- Cs3I5Rb2 in C2/m, (100)-oriented surface, 15.3 Å thick film: mBEEF (remark: doubtful: it includes the strain energy of another functional's geometry) surface energy 0.25 J/m²
- Ge4VW in P4/mmm, (110)-oriented surface, 9.3 Å thick film: r²SCAN+rVV10 (remark: doubtful: it includes the strain energy of another functional's geometry) surface energy 2.00 J/m²
- Ag2GeHgSe2Te2 in Fmm2, (110)-oriented surface, 6.1 Å thick film: DFT-PBEsol (remark: doubtful: the cells may differ in a second way, such as a distortion that only some of them made, so their differences needn't come from the stated change) surface energy 0.37 J/m²
- AgSc6Te2 in P-62m, (10-10)-oriented surface, 6.7 Å thick film: DFT-PBEsol surface energy 1.08 J/m²